Calculated properties

Formula & Case & Functional & Remark & Result \\
\hline
ZrCl4 adsorbed on α-cristobalite SiO2(101) with 4.9 NH2 per nm² & coverage 0.61 per nm², intact & r²SCAN+rVV10 & not checked against measurements; the surface is metastable, as it has a lower form & E$_{ads}$ (negative for stable adsorption) -1.70 eV \\
polar orthorhombic (Pca21) Hf0.5Zr0.5O2 with Mg on 6.25% of the cation sites and Nb on 12.5% of the cation sites & stress-free, one quasi-random Hf13Zr13Nb4Mg2O64 cell, single domain, axis 1 the long one and 3 along the polarization as counted from fluorite & r²SCAN+rVV10 & not checked against measurements & elastic stiffness C$_{44}$ 85 GPa; elastic stiffness C$_{55}$ 84 GPa; elastic stiffness C$_{66}$ 122 GPa \\
pristine Ta(110) & ordered monolayer of the carboxylic acid C3H6O2 (R-COOH → RCOO* + ½ H2, R = ethyl), 3.72 molecules/nm², 2 per cell & rev-vdW-DF2 & this kind of calculation missed its lab check; a carboxylate has bent over, and binds through its carbon too & SAM thickness (uncoated surface's top atom to molecules' top atom, H atoms excluded) 3.6 Å \\
paraguanajuatite (Bi$_2$Se$_3$) & F$_{i}$ center, atoms exchanged with reservoirs of the pure elements & r²SCAN+rVV10 with HSE06 band edges & a lower state may be missing; not checked against measurements & defect formation energy at mid-gap -2.05 eV; energetically most favorable charge state, Fermi level halfway between VBM and CBM -1 e \\
rutile TiO$_2$/ZrO$_2$ (100) superlattice & P2 phase, 7/1 stacking of cation planes, no applied stress & HSE06 on r²SCAN+rVV10 geometries & not checked against measurements; the rutile cell can't hold a distortion that may lower it & computed VBM–CBM gap 3.48 eV \\
α-AlF$_3$(11-20) & ligand transfer F* + BCl3 → Cl* + BFCl2, which hands Cl to a top Al atom (originally bonded to 5 F), cell area 1.39 nm² & transition-state theory on ωB97M-V//r²SCAN+rVV10 & r2SCAN+rVV10 missed its lab check on barriers; a lower path may exist; the products lie above the transition state & log10 of the unimolecular rate constant in s⁻¹ at 150 °C, adsorbed state to transition state 9.7; log10 of the unimolecular rate constant in s⁻¹ at 250 °C, adsorbed state to transition state 10.4; log10 of the unimolecular rate constant in s⁻¹ at 350 °C, adsorbed state to transition state 11.0 \\
amorphous indium gallium zinc oxide with an atomic ratio of In:Ga:Zn = 2:1:1 & O atom (bonded to 1 In and 2 Ga; 2.61 Å from the defect) at an O vacancy (charge 0; the missing O was bonded to 1 In and 2 Ga; nearest metals In at 1.6 Å, Ga at 1.7 Å, Ga at 2.2 Å, Zn at 3.4 Å and Zn at 3.5 Å) & DFT-r2SCAN & such values missed their lab check; a learned potential made the glass & ¹⁷O quadrupole coupling constant (C_Q) 4.97 MHz; asymmetry parameter of the nuclear quadrupole interaction 0.51 \\
hexagonal BN & Vac$_{B}$-Si$_{B}$ complex, at the measured lattice, charge -3, spin 1/2, about C1 symmetry, nucleus: N with 2 B at 1.44 to 1.57 Å and 1 Si at 1.69 Å, part of the defect, 1.69 Å from the atom with the most spin & DFT-HSE06 & - & ¹⁴N HFC principal value A$_{ii}$ (lowest in magnitude) 20.3 MHz; ¹⁴N HFC principal value A$_{ii}$ (second largest in magnitude) 20.7 MHz; principal ¹⁴N hyperfine coupling constant of largest magnitude 33.4 MHz; core-polarization correction to the ¹⁴N Fermi-contact hyperfine coupling -3.54 MHz \\